Computed values

Mg3Zn3SSe5 (Cm) (m/n superlattice, m = 1, n = 1) was studied in GLLB-SC, where its electron band mass equals 0.18 m0.
SbAsSSeI2 (P21) (m/n superlattice, m = 2, n = 2) was studied in PBE+D3(BJ), where its E_form equals -0.4 eV atom⁻¹.
Within HSEsol, a 2D form of Bi2SeTe2 (bilayer, parallel stacking, Te over Se) is found to have a theoretical Eg (direct) of 1.117 eV.
Within DFT-PBEsol, TaNbCN (P321) (m/n superlattice, m = 1, n = 1) is found to have a density of states within about 0.4 eV of the Fermi energy of 0.384 states/eV per atom.